First-principles data

r2SCAN+U run on MgFe2(PO4)2 (P1), neutral point defect V_O, under O-rich growth conditions, 1a site at x = 0.81, y = 0.37, z = 0.38 finished: formation energy = 4.68 eV
r2SCAN+rVV10 run on IrF5 (C2/c) finished: net magnetic moment = 0.00 μB per atom
r2SCAN run on LaPtGa2Ge (I4mm), (101) slab, terminated by La over Ga and, on the other side, terminated by Ga over Ge finished: mean surface energy = 1.25 J/m², mean tensile surface stress averaged over directions = 1.8 N/m
r2SCAN+U run on Sr3NiPtO6 (R-3c), (11-20) surface, ending in 2 Sr over 2 O finished: filled surface states above valence top = 0.13 eV, empty surface states below conduction bottom = 0.46 eV, tensile surface stress averaged over directions = 1.4 N/m
r2SCAN+rVV10 with HSE06 band edges run on AgCdAlTe3 (Cm), point defect V_Te, site at 0.5 0 0.26, multiplicity 2, Wyckoff letter a finished: unpaired electrons (charge 0) = 0.00, unpaired electrons (charge -1) = 1, unpaired electrons (charge -2) = 0.00
r2SCAN with HSE06 band edges run on Na8Ga2O7 (P21/c), point defect Ga_i finished: transition level above valence band (+1/0) = 3.90 eV, transition level below conduction band (+1/0) = 0.08 eV
r2SCAN+rVV10 with HSE06 band edges run on rhombohedral GeTe, point defect Al_i (remark: further charges may be stable) finished: unpaired electrons (charge +3) = 0.00, unpaired electrons (charge +1) = 0.00, unpaired electrons (charge 0) = 1
r2SCAN run on Ag2F5 (P-1), (1-10) slab, terminated by Ag over 2 F, from the bulk band edges finished: electron affinity = 7.63 eV
r2SCAN run on α-BaCr2O7, (010) slab, terminated by 2 O over 4 O, 2 O and 2 Cr, from the bulk band edges finished: ionization potential = 8.87 eV
r2SCAN on a learned potential's paths run on Ga4As3N (P-43m), migration of the N interstitial, path: the easiest finished: migration barrier = 1.71 eV
HSE06 run on half-Heusler LaPdBi, point defect Sn_Bi finished: transition level above valence band (0/-1) = 0.00 eV, transition level below conduction band (0/-1) = 0.48 eV
r2SCAN run on half-Heusler TaPtGa, small electron polaron (remark: no self-trapped carrier was found) finished: trapping energy = 0.00 eV
r2SCAN with HSE06 band edges run on Ga3Al2P3S3 (Pmm2), point defect V_Al, at the allowed chemical potentials that minimize its formation energy finished: formation energy with Fermi level at valence band top (charge +3) = 2.20 eV, formation energy with Fermi level at valence band top (charge +2) = 2.64 eV, formation energy with Fermi level at valence band top (charge +1) = 2.44 eV, formation energy with Fermi level at valence band top (charge 0) = 3.13 eV, formation energy with Fermi level at valence band top (charge -1) = 3.91 eV, formation energy with Fermi level at valence band top (charge -2) = 5.52 eV
r2SCAN run on ordered MgSe0.8S0.2 (Immm), S–Se exchange defect, charge: 0 finished: energy to exchange two nearby atoms = -0.02 eV
HSE06 run on DyPS4 (I41/acd), F on S's site, site 32g at 0.09 0.11 0.0 (remark: 4f levels left out) finished: transition level above valence band (+1/-1) = 1.81 eV, transition level below conduction band (+1/-1) = 1.40 eV
r2SCAN+rVV10 run on Ba6BiSe4 (Cmcm), (001) slab, terminated by BaBi over Ba and, on the other side, terminated by Ba over Se and Ba finished: mean surface energy = 0.55 J/m², mean tensile surface stress averaged over directions = 0.0 N/m